Computed values

HSE06 ΔSCF on r²SCAN geometries run on amorphous Ga2O3, random atom, pristine (remark: not checked against measurements; a learned potential made the glass) finished: Ga 2p ⟨ΔEb⟩ over 16 sites (zero at the mean Ga binding energy of the film without defects) = 0.02 eV, Ga 2p core-level shift (CLS) from the mean Ga 2p BE of the defect-free film, minimum across 16 sites = -0.30 eV, XPS binding-energy shift of Ga 2p from the gallium average in the defect-free film (highest value among 16 sites) = 0.39 eV, site-to-site variation (1σ) in the Ga 2p core-level shift across 16 sites = 0.20 eV, Ga 2p XPS binding-energy shift from the element's average in the defect-free film (mean over the 8 sites 4-fold coordinated by O) = 0.16 eV, Ga 2p XPS binding-energy shift from the element's average in the defect-free film (mean over the 7 sites 5-fold coordinated by O) = -0.11 eV
r²SCAN ΔSCF run on amorphous Ga-Zn oxide (Ga:Zn = 5:1), Ga atom (with a share of the trapped electrons; neighbours O at 1.84, 1.84 and 1.87 Å; nearest metal Ga at 2.39 Å; 1.76 Å from the defect) at an O vacancy with one H 2.2 Å away (charge -1; as H on metal; the missing O was bonded to 2 Ga and 1 Zn; the metals nearest to the vacant site are Ga at 1.6 Å, Ga at 1.7 Å, Zn at 2.4 Å, Ga at 3.0 Å and Ga at 3.1 Å) (remark: not checked against measurements; a learned potential made the glass; metals trap two of the electrons; without the cell's charged background, about 0.2 eV higher per unit of positive charge) finished: Ga 2p binding energy relative to the average for gallium in the defect-free film = -0.70 eV
HSE06 ΔSCF run on pseudomorphic Al0.25Ga0.75N/GaN(0001), Ga atom (bonded to 3 N at 1.86 to 1.87 Å; 2.4 Å from the defect's centre; 0.8 Å into the GaN from the interface at the Ga face (0001) of GaN) at an N vacancy (charge +3; 1.6 Å into the GaN from the interface at the Ga face (0001) of GaN) in a stack (remark: atoms' shifts narrowly missed their lab check; one small model of the interface; the alloy is an ordered stand-in) finished: Ga 2p core-level shift relative to the same atom in the defect-free structure = 1.96 eV